Calculated properties

| compound | space group | functional | optical constant k of the film at 365 nm | refractive index n of the film at 365 nm |
|---|---|---|---|---|
| Mn3Pd7 | No. 12 | r2SCAN, with independent particles | 3.04 | 2.13 |